Calculated properties

crystal & symmetry & system & method & remark & result \\
\hline
O-site F dopant in amorphous InGaZnO (In/Ga/Zn = 1/1/2) & - & at an O site originally bonded to In at 2.04 Å, Zn at 2.07 Å, Zn at 2.10 Å, In at 2.17 Å & hybrid DFT (HSE06) & a learned potential made the glass; not checked against measurements; one site in one model & reaction energy of filling the O vacancy (negative if favourable) (from ½F2, charge 0 when empty and +1 when filled, Fermi level at the conduction band minimum) -3.92 eV \\
Ga diffusion along the (11-21)[1-100] symmetric tilt grain boundary in hcp Ru & - & - & DFT (PBEsol) & the same calculation in r2SCAN missed its lab check & segregation energy from its most stable site in bulk Ru (negative if bound) -0.65 eV \\
amorphous GaZnO_x (Ga/Zn = 1/1) & - & Zn atom (bonded to 4 O; 2.96 Å from the defect) at an O vacancy (charge +2; the missing O was bonded to 2 Ga and 1 Zn; nearest metals Ga at 1.6 Å, Ga at 2.0 Å, Zn at 2.0 Å, Zn at 3.0 Å and Zn at 3.4 Å) & DFT (r2SCAN) & not checked against measurements; a learned potential made the glass; includes a lasting rearrangement of the glass; without the cell's charged background, about 0.2 eV higher per unit of positive charge; with the core hole its sign may differ & initial-state Zn 1s binding-energy shift (relative to its element's mean in the defect-free film) -0.28 eV; initial-state Zn 1s binding-energy shift (relative to the same atom without the defect) -0.30 eV \\
bare C54-TiSi2(001) & - & surface Ti atom (bonded to 8 Si, and to S of the adsorbate; level with the adsorbate-free surface's top heavy atom) beside intact adsorbed COS, coverage 0.64 per nm² & PBEsol ΔSCF on r²SCAN+rVV10 geometries & its lab check passed, but had no case like this; the thin slab distorts; the surface is metastable, as it has a lower form; partly dissociated, with a bond stretched by over 18% & core-level Ti 2p3/2 binding-energy shift (relative to the substrate's own line) 0.46 eV \\
beta-gallium oxide & No. 12 & Ca$_{Ga}$-N$_{O}$ complex, charge +3, spin 1/2, on the O site with 3 Ga at a mean 1.91 Å and the Ga site with 6 O at a mean 2.00 Å, about C1 symmetry, nucleus: N with 2 O at 1.33 to 1.36 Å and 1 Ga at 2.24 Å, part of the defect and with the most spin & r²SCAN on HSE06 geometries & - & quadrupole coupling eQVzz/h of ¹⁴N 4.54 MHz; net spin on the atom (in its Voronoi cell) 0.625 electrons \\
cubic tungsten (W) & No. 223 & B$_{i}$, most stable site, B next to 7 W, B taken from α-rhombohedral B & PBEsol on rescaled r²SCAN geometries & the same calculation in r2SCAN missed its lab check on heats of solution & solution energy (without zero-point energy) 1.81 eV \\
amorphous 1:4:1 indium-gallium-zinc oxide & - & O atom (of those within 4 Å) whose 1s level changes most at an O vacancy (charge +2) & r²SCAN with half a core hole & such values missed their lab check; a learned potential made the glass; most sites include a lasting rearrangement of the glass & shift of the centroid of the O K-edge absorption (relative to the same atom without the defect, mean over 34 sites) -0.11 eV; shift of the centroid of the O K-edge absorption (relative to the same atom without the defect, lowest of 34 sites) -0.65 eV; shift of the centroid of the O K-edge absorption (relative to the same atom without the defect, highest of 34 sites) 0.93 eV; scatter (1σ) of the shift of the centroid of the O K-edge absorption (over 34 sites) 0.29 eV; shift of the centroid of the O K-edge absorption (relative to the same atom without the defect, mean over the 4 sites where it's bonded to 2 Ga and 1 Zn) -0.18 eV; shift of the centroid of the O K-edge absorption (relative to the same atom without the defect, mean over the 11 sites where it's bonded to 3 Ga) -0.12 eV \\
Si-N bond-breaking reaction in wet etching of silicon nitride by aqueous F⁻ (cluster model SiF$_3$-NHSiH$_3$) & - & 2 further explicit waters, etchant at 1 mol/L, associative path & ωB97M-V/C-PCM//B3LYP-D4 & this method missed its lab check; ωB97M-V's Si-N barriers are far below those from measured etch rates & Gibbs energy barrier at 25 °C (largest rise from the reactants or any minimum reached first) 49.6 kJ/mol; log10 of the Eyring rate per bond in s⁻¹ (25 °C, 1 mol/L of etchant) 4.1 \\
bixbyite scandium oxide & - & N$_{O}$, charge -1, C1 symmetry, local vibrational mode: the only one & DFT (r2SCAN) & its lab check passed, but had no case like this; may lie within the host's longitudinal optical band & harmonic wavenumber 739 cm-1; harmonic wavenumber (¹⁵N in place of ¹⁴N at the defect's N) 726 cm-1 \\
amorphous In-Ga-Zn oxide (In:Ga:Zn = 2:3:1) & - & Ga atom (bonded to 4 O; 3.25 Å from the defect) at an O vacancy with one H 6.0 Å away (charge -1; as H on metal; the missing O was bonded to 1 In and 2 Ga; the metals nearest to the vacant site are In at 2.0 Å, Zn at 2.3 Å, Ga at 2.5 Å, Ga at 3.0 Å and In at 3.1 Å) & DFT (r2SCAN) & not checked against measurements; a learned potential made the glass; it may ionize in a larger cell; metals trap two of the electrons, and in HSE06 such forms are almost never as stable as charge +1; without the cell's charged background, about 0.2 eV higher per unit of positive charge; with the core hole its sign may differ & initial-state Ga 1s binding-energy shift (relative to its element's mean in the defect-free film) -0.22 eV; initial-state Ga 1s binding-energy shift (relative to the same atom without the defect) -0.05 eV \\
alpha-Al2O3 & R-3c & Mg on Al's site next to a vacancy of Al, in its lowest form at each charge & DFT (r2SCAN) & the spin is unsure; the pair may not be bound; its two charges lie on unlike sites or axes; not checked against measurements & transition level above valence band (-1/-2) 0.70 eV; pressure coefficient of the transition level's height above the valence band (-1/-2) 19 meV/GPa; pressure coefficient of the transition level's depth below the conduction band (-1/-2) 31 meV/GPa \\
fluorinated wz-ZnO(0001), 5.6 bridging F/nm² & - & etch step *ZnF + HF(g) → *ZnF-F + H (on 1 O), where F is shared with Zn and Zn (HF splitting its H-F bond), at a site with one Zn that starts bonded to O at 1.93, O at 1.93, O at 1.94 and F at 2.07 Å, 1.08 nm² cell & r²SCAN+rVV10 & the polar slab has an unscreened field & zero-point correction to the activation barrier (from the adsorbed state) -0.06 eV; zero-point correction to the transition-state energy (relative to the separated reactants) -0.01 eV; zero-point correction to the adsorption energy before reaction 0.05 eV; zero-point correction to the reaction energy (from the separated reactants to the product) 0.09 eV \\
F on N's site with added H near the interface of SiO2 on the polar faces of GaN & - & 3.2 Å into the GaN from interface 1, the Ga face, (0001), of GaN against SiO2 & HISS & one site in one model; not checked against measurements & binding energy (positive if bound) relative to a free H atom (Fermi level at mid-gap of GaN) 1.65 eV; binding energy (positive if bound) relative to a free H atom (Fermi level at the CBM of GaN) 1.50 eV \\
metathesis reaction SnHCl + BH$_3$ → SnH$_2$ + BH$_2$Cl in the gas phase & - & - & collision-limit rate theory on ωB97M-V//ωB97X-D3(BJ) & not checked against measurements; no saddle was found, and the real rate may be far lower; the pair may be trapped as a complex & log10 of an upper bound on the reaction probability per collision (100 °C, high-pressure limit) -5.0; log10 of an upper bound on the reaction probability per collision (200 °C, high-pressure limit) -3.9; log10 of an upper bound on the reaction probability per collision (300 °C, high-pressure limit) -3.3; log10 of an upper bound on the reaction probability per collision (400 °C, high-pressure limit) -2.8 \\
amorphous GaZnO_x (Ga/Zn = 5/1) & - & Ga atom (bonded to 4 O at 1.77 to 1.88 Å), defect-free, quenched sample 7 & DFT (r2SCAN) & such values missed their lab check; a learned potential made the glass & quadrupole coupling C_Q of ⁷¹Ga -21.0 MHz; field-gradient asymmetry η 0.76 \\
polar orthorhombic (Pca21) HfO$_2$ with Y on 3.12% of the cation sites and P on 3.12% of the cation sites & - & stress-free, one quasi-random Hf30YPO64 cell & hybrid DFT (HSE06) & not checked against measurements & calculated band gap (counting any defect levels) 5.93 eV \\
abstraction (PhEt)Ru(C4H6) + Br → Ru(cyclo[C(CHCH$_3$)CHCHCHCHCH])(CH$_2$CHCHCH$_2$) + HBr in the gas phase & - & PhEt: ethylbenzene & ωB97M-V//ωB97X-D3(BJ) & - & Eckart tunneling factor at the highest transition state (100 °C) 1; Eckart tunneling factor at the highest transition state (200 °C) 1; Eckart tunneling factor at the highest transition state (300 °C) 1; Eckart tunneling factor at the highest transition state (400 °C) 1 \\
Ga-site vacancy close to the Al$_2$SiO$_5$/GaN(0001) interface & - & 1.5 Å into the GaN from interface 2, the N face, (000-1), of GaN against Al2SiO5, at a site bonded to 4 N & TASK & one site in one model; not converged with the cell's size; the same calculation in HSE06 missed its lab check & transition level above valence band of GaN (-2/-3) 2.48 eV \\
hexagonal vanadium aluminum carbide (V$_2$AlC) & No. 194 & Mn diffusing by the vacancy mechanism, on Al's site, paired with a vacancy of Al & optB86b-vdW on r²SCAN geometries & - & magnetic moment of Mn (in the lowest state) 2.91 μB \\
Ni$_2$Al$_3$ deposition by thermal ALD on (10$\bar{1}$1)-oriented, aluminum-terminated Ni$_2$Al$_3$ exposed to bis(cyclopentadienyl)nickel(II) and then Al(C$_2$H$_5$)$_3$ in each cycle & - & doses: 10 Pa for 2 s then 100 Pa for 10 s, with 5 s purges & a mean-field microkinetic model on r²SCAN+rVV10//rev-vdW-DF2 (worse than guessing on published processes) & this model missed its lab check; the model has no sink for the precursor's carbon, so any that stays limits growth; no growth of Ni2Al3, with solid Al4C3 favoured; that may be false, as this functional puts deposition too far uphill; the co-reactant alone keeps depositing its own metal & net Al growth per cycle (200 °C) 0.71 atoms/nm²; net Ni growth per cycle (200 °C) 0.00 atoms/nm² \\
α-cristobalite SiO$_2$(101) surface with 4.9 single silanol groups per nm² & - & band of the Si-O stretch of OH bonded to Si (mixed with the motion of the slab's own bonds; 2 modes per cell) at the reacting site before the step O-HfI3* + NH3 → O-HfI2(NH2)* + HI (earlier: HfI4 binds at O-H and loses I as HI), 1.6 nm² cell & DFT (PBEsol) & not checked against measurements; rough, from few k-points & infrared intensity (per cell, summed over both in-plane directions) 210 km/mol \\
CH$_3$CHO on the (001) face of Al/Cu-terminated η2-CuAl in the b < c < a setting & - & - & optB88-vdW//rev-vdW-DF2 & the same calculation in rev-vdW-DF2 missed its lab check & adsorption energy (negative if bound) -2.10 eV; formation energy (against CH4(g), H2O(g) and H2(g)) 0.39 eV \\
phosphorus substituted for aluminum at the coincidence-site-lattice (CSL) interface of RuAl(110) and Ti(0001) & - & substituting on the most compressed Al site, one solute atom per 1.26 nm², matched at 10:18 surface cells, rotated by 5.3°, Ti strained by -2.2% and -4.2% & DFT (r2SCAN) & not checked against measurements; an idealized interface, with no sites tried inside the Ti & segregation energy from a substitutional site in bulk RuAl (negative if bound) 0.34 eV \\
aqueous cleavage of the Si-C bond of SiF3-CH2SiH3 (a cluster model of SiC or SiCO) by water (helped by NH3) & - & 3 further explicit waters, etchant at 1 mol/L, associative path & LC-ωPBE-D3(BJ)/SMD//B3LYP-D4 & this method missed its lab check & Gibbs energy of the reactant complex relative to the separated reactants (25 °C) 31.5 kJ/mol; Gibbs energy of the first transition state relative to the separated reactants (Si-O forms and H transfer, 25 °C) 33.4 kJ/mol; Gibbs energy of the intermediate relative to the separated reactants (adduct, 25 °C) -18.6 kJ/mol; Gibbs energy of the second transition state relative to the separated reactants (Si-O forms, Si-C breaks and H transfer, 25 °C) 116.6 kJ/mol; Gibbs energy of the product complex relative to the separated reactants (25 °C) -114.5 kJ/mol \\
gaseous GeHF2Cl & - & name: chlorodifluorogermane & binary-encounter-Bethe (BEB) theory on G0W0 levels//ωB97X-D3(BJ) & this method missed its lab check & peak total electron-impact ionization cross section 8.36 Å² \\
hexagonal lanthanum oxide & - & Hf$_{La}$-Zr$_{La}$ complex, charge +1, spin 1/2, about Cs symmetry & PBEsol on HSE06 geometries & this charge is never the stable one & net spin on all the Hf atoms 0.01 electrons; net spin on all the La atoms 0.42 electrons; net spin on all the O atoms 0.42 electrons; net spin on all the Zr atoms 0.16 electrons \\
tetragonal SrTiO3 & I4/mcm & Mo on Ti's site, net spin 0 μB at charge +2 and 1 μB at charge +1 & HISS & depends on the cell's size; may include a distortion of the host itself & mass-weighted displacement ΔQ between the charge states (+2/+1) 1.63 amu^½ Å; largest displacement of an atom between the charge states (+2/+1) 0.09 Å \\
zinc blende Zn0.67Mg0.33O with Ca on 8.33% of the cation sites & - & stress-free, one quasi-random Zn28Mg16Ca4O48 cell & r²SCAN+rVV10 & the same calculation in HSE06 missed its lab check & calculated band gap (counting any defect levels) 2.13 eV \\
transition state of the gas-phase protolysis Pt(MeCp)(CH3)3 + CH3C(O)OH → Pt(CH3C(O)O)(CH3)3 + MeCpH & - & singlet path; MeCpH: 1-methylcyclopentadiene & ωB97X-D3(BJ) & - & H-C distance (forming bond) 1.41 Å; H-C Mayer bond order (forming bond) 0.48 \\
ferroelectric orthorhombic hafnium oxide & - & Ti$_{Hf}$-H$_{i}$ complex, charge 0, spin 1/2, about C1 symmetry & DD-PBE0 on HSE06 geometries & the electron may be partly the host's own & net spin on all the H atoms 0.01 electrons; net spin on all the Hf atoms 0.01 electrons; net spin on all the O atoms 0.07 electrons; net spin on all the Ti atoms 0.90 electrons \\
Ga dangling bond with N_3 back-bonding and an added F, near the Si$_3$N$_4$/Al$_{0.25}$Ga$_{0.75}$N interface on the polar faces & - & 0.6 Å into the Al0.25Ga0.75N from interface 1, the metal face, (0001), of Al0.25Ga0.75N against Si3N4 & DFT (r2SCAN) & one site in one model; a metastable level in HSE06; the glass itself may hold the carrier; a lower structure may be missing; the passivant also bonds to other atoms; the carrier is trapped on other atoms nearby; the same calculation in HSE06 missed its lab check & transition level above valence band of Al0.25Ga0.75N (+1/0) 0.51 eV \\
a-InGaZnO$_4$ at a low density of 5.24 g/cm³ & - & O atom (bonded to 2 In and 1 Ga; 3.09 Å from the defect) at an O vacancy holding two H (charge 0; as two H on metals; the missing O was bonded to 1 In, 1 Ga and 1 Zn; nearest metals Ga at 1.7 Å, Zn at 2.0 Å, In at 2.6 Å, Zn at 3.0 Å and In at 3.6 Å) & HSE06 on r²SCAN geometries & such values missed their lab check; a learned potential made the glass; includes a lasting rearrangement of the glass & quadrupole coupling C_Q of ¹⁷O 5.61 MHz \\